Simulation summary

PBE0-D3(BJ) run on gaseous YCl2(OMe) finished: distance from the central Y to the ligand Cl atom = 2.465 Å, distance from the central Y to the ligand O atom = 1.968 Å, intrinsic atomic orbital partial charge on the central yttrium = 1.36 e, Bader charge of the central Y atom = 2.19 e
ωB97X-D3(BJ) run on gaseous YCl2(NHMe), name: dichloro(methylamido)yttrium finished: yttrium–chlorine distance (centre to ligand) = 2.463 Å, r(Y-N) = 2.097 Å, Cl–Y–Cl angle = 128 degrees, Cl-Y-N bond angle = 116 degrees
PBE0-D3(BJ) run on gaseous YCl2(SH) finished: distance from the central Y to the ligand Cl atom = 2.436 Å, distance from the central Y to the ligand S atom = 2.533 Å, intrinsic atomic orbital partial charge on the central yttrium = 1.26 e, Bader charge of the central Y atom = 2.11 e
ωB97X-D3(BJ) run on gas-phase formation of Y(SiH3)Cl2 and HCl from YCl3 and SiH4 by silylation finished: length of the reacting Y–Cl bond in the first reactant = 2.43 Å, Y-Cl Mayer BO (reacting bond, reactant 1) = 1.02, net charge on the Y atom in reactant 1 by Hirshfeld partitioning = 0.87 e, H–Si interatomic distance for the bond undergoing reaction in the second reactant = 1.48 Å, MBO of the reacting H–Si bond in reactant 2 = 0.96